At the DFT (r2SCAN) level, an O atom (bonded to 1 In, 2 Ga and 1 Zn; 2.83 Å from the defect) at interstitial H (charge -1; as H on metal; nearest metals In at 1.9 Å, In at 1.9 Å, Ga at 2.8 Å, Ga at 2.8 Å and Zn at 3.2 Å) in amorphous InGaZnO₄ (remark: such values missed their lab check; a learned potential made the glass; usually not the lowest form at this charge; includes a lasting rearrangement of the glass) shows an oxygen-17 quadrupolar coupling C_Q of -2.47 MHz and an EFG asymmetry parameter η of 0.25.